First-principles data

When the 180° domain wall on (11-20) in wurtzite ZnO (the armchair inversion boundary, at -2% biaxial strain across the polar axis) is calculated with r2SCAN+rVV10, the ⟨d(Zn)⟩ in the domain interior is 1.954 Å, the average bond length of Zn at the domain wall is 1.951 Å and the mean bond length about Zn atoms at the energy maximum along the wall-migration path is 1.945 Å.
When wurtzite ZnS, 180° domain wall, (112̄0) wall plane (armchair IDB, +2% biaxial strain in the c-plane) is calculated with r2SCAN+rVV10, the ⟨d(Zn)⟩ in the domain interior is 2.348 Å, the average bond length of Zn at the domain wall is 2.348 Å and the mean bond length about Zn atoms at the energy maximum along the wall-migration path is 2.340 Å.